According to HSE06, the point defect Co_i in GaN (charge +2, spin 3/2, about C3v symmetry, nucleus: Ga with 4 N at 1.93 to 2.00 Å, 4.04 Å from the atom with the most spin, mean of 3 alike) (remark: the isotropic part lacks core polarization) has a gallium-69 hyperfine parameter along the principal axis of weakest coupling of 4.10 MHz, a middle principal value of A(⁶⁹Ga) by magnitude of 4.36 MHz and a principal value of A(⁶⁹Ga) with the greatest magnitude of 7.07 MHz.